{"compound": "rutile TiO2", "system": "palladium substitutional on titanium (Pd_Ti), net spin 0 μB at charge 0 and 1 μB at charge -1", "method": "DD-r2SCAN + one-dimensional multiphonon theory with HSE06 coupling", "remark": "depends on the cell's size; from an extrapolated curve; such values missed their lab check badly, and real capture can be far faster", "σn (direct multiphonon, 300 K, q = 0) [cm²]": 1.3e-17}
{"compound": "beta-Si3N4", "system": "silicon–aluminum defect pair (Si_N–Al_Si), on the N site with 3 Si neighbours at a mean 1.73 Å, net spin 0 μB at charge +2 and 1 μB at charge +1", "method": "DD-r2SCAN + one-dimensional multiphonon theory with HSE06 coupling", "remark": "it has rearranged away from the named sites; one charge is never the lowest (negative U); such values missed their lab check badly, and real capture can be far faster", "direct nonradiative multiphonon hole capture cross section at T = 300 K, initial charge state +1 [cm²]": 9e-20}
{"compound": "hafnon (HfSiO4)", "system": "tin substitutional on hafnium (Sn_Hf), net spin 0 μB at charge 0 and 1 μB at charge -1", "method": "DD-r2SCAN + one-dimensional multiphonon theory with HSE06 coupling", "remark": "one charge is never the lowest (negative U); such values missed their lab check badly, and real capture can be far faster", "σn (direct multiphonon, 300 K, q = 0) [cm²]": 5.5e-17}
{"compound": "wurtzite ZnO", "space_group": "P63mc", "system": "vacancy–nitrogen defect pair (V_Zn–N_O), net spin 2 μB at charge +1 and 1 μB at charge 0, in a metastable form at charge +1", "method": "HISS + one-dimensional multiphonon theory with HSE06 coupling", "remark": "one charge is never the lowest (negative U); such values missed their lab check badly, and real capture can be far faster", "direct nonradiative multiphonon hole capture cross section at T = 300 K, initial charge state 0 [cm²]": 5.3e-19}
{"compound": "4H-SiC", "space_group": "P63mc", "system": "pair made of a vacancy on the carbon sublattice and a vanadium substitutional on silicon, on the hexagonal site of C and the quasi-cubic site of Si, net spin 0 μB at charge -1 and 1 μB at charge -2, in a metastable form at charge -1", "method": "DD-r2SCAN + one-dimensional multiphonon theory with HSE06 coupling", "remark": "may be a broken-symmetry spin state; from an extrapolated curve; such values missed their lab check badly, and real capture can be far faster", "σn (direct multiphonon, 300 K, q = -1) [cm²]": 1.3e-19}
{"compound": "cubic CdTe", "system": "germanium substitutional on cadmium (Ge_Cd), net spin 1 μB at charge +1 and 0 μB at charge 0", "method": "DD-r2SCAN + one-dimensional multiphonon theory with HSE06 coupling", "remark": "other routes probably dominate; depends on where the coupling is taken; such values missed their lab check badly, and real capture can be far faster", "direct nonradiative multiphonon hole capture cross section at T = 300 K, initial charge state 0 [cm²]": 1.3e-22}
{"compound": "tetragonal SrTiO3", "space_group": "I4/mcm", "system": "Re on Ti's site, net spin 0 μB at charge +3 and 1 μB at charge +2", "method": "r2SCAN + one-dimensional multiphonon theory with HSE06 coupling", "remark": "the carrier changes its orbital on the way; depends on the cell's size; may include a distortion of the host itself; from an extrapolated curve; other routes probably dominate; such values missed their lab check badly, and real capture can be far faster", "σn (direct multiphonon, 300 K, q = +3) [cm²]": 1.3e-14}
{"compound": "baddeleyite (ZrO2)", "system": "gallium substitutional on zirconium (Ga_Zr), net spin 2 μB at charge +1 and 1 μB at charge 0, in a metastable form at charge +1", "method": "HISS + one-dimensional multiphonon theory with HSE06 coupling", "remark": "the same atoms are lower as another defect; the host also self-traps holes; from an extrapolated curve; near or past the s-wave limit, so it only shows fast capture; such values missed their lab check badly, and real capture can be far faster", "direct nonradiative multiphonon hole capture cross section at T = 300 K, initial charge state 0 [cm²]": 3.5e-14}